First-principles data

When the reaction O-H* + GaMe3 → O-GaMe2* + CH4 (first ligand exchange) on m-HfO2(-111) carrying 2.3 terminal OH/nm², 2.3 bridging OH/nm² and 2.3 H2O/nm² (1.31 nm² cell) is calculated with r2SCAN+rVV10 (remark: this method missed its lab check on barriers), the transition-state energy (relative to the separated reactants) is -0.38 eV and the reverse barrier (from the adsorbed products) is 1.97 eV. When P vacancy near the pseudomorphic In0.5Ga0.5P/GaAs(001) interface (0.7 Å into the In0.5Ga0.5P from interface 1, at a site bonded to 3 Ga + 1 In, Fermi level at the VBM of GaAs, against black P) is calculated with HSE (remark: one site in one model; not checked against measurements), the formation energy (charge +3) is 3.09 eV, the formation energy (charge +2) is 2.98 eV, the formation energy (charge +1) is 2.50 eV and the formation energy (charge 0) is 3.15 eV.